First-principles data

Crystal; Space group; System; Method; Density of electronic states g(E) within roughly 0.2 eV on either side of the Fermi level [states/eV per atom]; E_strained − E_unstrained [meV per atom]; Shear stress σs [GPa]
Ti₄Al₃; P6/mmm; +1.5% shear deformation between [11̄00] and [0001]; HSE06; 0.389; 1.172; 1.549